Computed values

According to r2SCAN, Mn3Ru3Sn2Ge (P-62m) has a formation energy from the elements of -0.17 eV/atom.
According to r2SCAN+rVV10, NiHfTe4 (P2/m) has a formation energy from the elements of -0.42 eV/atom.
At the r2SCAN+U level, NiVO2 (R-3m) shows a formation energy from the elements of -1.65 eV/atom.
At the r2SCAN level, Mg4Si (P-42_1c) shows a formation energy from the elements of 0.08 eV/atom.
According to r2SCAN+rVV10, Hf2P (P-62m) has a formation energy from the elements of -1.03 eV/atom.
At the r2SCAN level, Mn4N3 (P4/mmm) shows a formation energy from the elements of -0.57 eV/atom.
At the r2SCAN+rVV10 level, Cu5Se3 (P4_22_12) shows a formation energy from the elements of -0.14 eV/atom.
At the r2SCAN level, InGa2AlO6 (Pna21) shows a formation energy from the elements of -2.30 eV/atom.